Computed values

compound; space group; functional; electron mobility at 600 K (AMSET) [cm²/Vs]; (S²σ)_max (n-type, T = 600 K, AMSET) [μW/(cm K²)]; S (AMSET, ne = 10¹⁹ cm⁻³, T = 600 K) [μV/K]; zT_max (n-type, 600 K, assumed κ_lat); second-best-axis μn at 600 K computed with AMSET [cm²/Vs]; polar optical phonon scattering rate of electrons in the pure crystal at 600 K [per ps]
La2GaN3; C2/c; AMSET without the carriers' screening of phonons (r2SCAN's bands fitted to HSE06's, with spin-orbit coupling); 6; 6.5; -420; 0.28; 7; 256.7
Zr2N2S; P63/mmc; AMSET without the carriers' screening of phonons (r2SCAN's bands fitted to HSE06's, with spin-orbit coupling); 48; 9.7; -300; 0.42; 60; 84.7